- non-crystalline HfO₂ carrying 6.7 OH per nm² of surface, surface Hf atom (bonded to 7 O, and to O of the adsorbate; 3.3 Å below the adsorbate-free surface's top heavy atom) beside reacted MeSO3H (split into CH3O3S (on Hf) and H (on O)), coverage 0.84 per nm²: r2SCAN ΔSCF on r2SCAN+rVV10 geometries (remark: its lab check passed, but had no case like this; one small patch, and a learned potential made the glass; its calibration, in a metal, may not carry over; other products may be lower; less sure for a transition metal in a compound) core-level Hf 4f7/2 binding energy (from the vacuum level of the adsorbate-free surface, calibrated to one measured line) 20.94 eV